First-principles data

substitutional P on the Cu site at the coincidence-site interface of Al-terminated θ-CuAl2(001) and N-terminated WC-structured TaN(0001), solute replacing the most compressed Cu atom, one per 1.08 nm², 3:15 surface-cell coincidence, 15° rotation, strain on TaN 0.1% and -3.7% / r2SCAN meta-GGA (remark: not checked against measurements; an idealized interface, with no sites tried inside the TaN) / E_seg relative to a substitutional site in bulk CuAl2 (negative if bound): -0.51 eV